Formula  Space group  System  Theory  Remark  Result
Li₂TlAsI₆  -  (112̄0) slab, about 11 Å thick (on the ordered crystal's own axes)  TM  -  electron affinity 4.32 eV
MgMnHfSe₄  Imma  silver substitutional on manganese (Ag(Mn)), 1 in 4  PBEsol+DMFT  -  maximum long-time d-shell magnetic moment in the paramagnetic phase 4.765 μB; maximum equal-time d-shell moment 4.790 μB
ordered CdSe₀.₁₂₅Te₀.₈₇₅  P3m1  chlorine substitutional on selenium (Cl(Se)), 1 in 4  r²SCAN  doubtful  substitution energy 0.49 eV
Mg₁₆O₄AsS₁₁  Cm  -  PBEsol+D3  -  largest local magnetic moment (spin contribution) 0.599 μB
Pd5Ag4  I4/mmm  (100) surface, 16.8 Å film  r²SCAN  -  E_surf 1.59 J m⁻²
BaIr₈P₄  I4/m  (1 1 0)-oriented surface, 7.3 Å film  LDA  -  vacuum work function 5.37 eV
Mg₈In  I4/mmm  -  OFR2  -  N(E) within ~0.4 eV of EF 0.397 states/eV per atom
HfTa₂Ge₂  P4/mbm  gallium substitutional on germanium (Ga(Ge)), 1 in 12  r²SCAN  -  unit-cell edge length a 6.951 Å; lattice constant c 3.534 Å; average bond length at the dopant site (9 nearest neighbors) 2.701 Å; lattice volume change on a per-atom basis -0.012 %
D024 TiPt₃  -  (0001)-oriented surface, 15.7 Å film  HSE06  -  calculated energy band gap 0.00 eV
Ba₂AgCu  R3m  (112̄0)-oriented surface, 4.6 Å film  HSE06  doubtful  vacuum work function 2.55 eV
LiO₃  Imm2  (1 0 0)-oriented surface, 6.8 Å film  HSE06  -  vacuum work function 5.36 eV
Y2PTe  R-3m  -  r2SCAN-L  -  N(E) within ~0.4 eV of EF 0.367 states/eV per atom
InAlTe₃  Cc  (0 1 0)-oriented surface, 6.4 Å film  r2SCAN+D3(BJ)-ATM  -  calculated energy band gap 1.33 eV
Fe₂Co₅Ge  Pbam  -  GGA-PBEsol  -  unit-cell edge length a 4.871 Å; b 9.698 Å; lattice constant c 3.658 Å; ρ_calc 9.206 g/cm³; ⟨dNN⟩ 2.393 Å; smallest interatomic separation 2.376 Å
Hf₃Ni₂Si₄  C2/m  arsenic substitutional on silicon (As(Si)) (3-fold site), 1 in 12  HSE06  -  N(E) within ~0.4 eV of EF 0.292 states/eV per atom
tetragonal zircon BiVO4  I41/amd  S substituting for O, 1 in 24  AM05  doubtful: it includes the strain energy of another functional's geometry  substitution energy 3.61 eV